Calculated properties

compound, space group, method, result
RbKNaAgF6, "F-43m, #216", PBEsol, lowest zone-centre optic mode frequency (negative when imaginary) -33.97 1/cm
TaVCo4Mo2, "P-4m2, #115", r2SCAN, density 10.74 g/cm³; mean NN distance 2.518 Å; a-axis length 4.128 Å; unit cell dimension c 5.985 Å; mean distance between the vanadium site and the 8 closest atoms 2.506 Å
Mg2Zn5STe6, Cm, PBE0-1/3, calculated smallest direct gap 3.282 eV
La2Ru2CPb2, "C2/m, #12", r2SCAN, a-axis length 12.03 Å; b lattice parameter 4.375 Å; unit cell dimension c 7.729 Å; density 9.296 g/cm³; mean NN distance 2.385 Å; conventional-cell β 127.3 °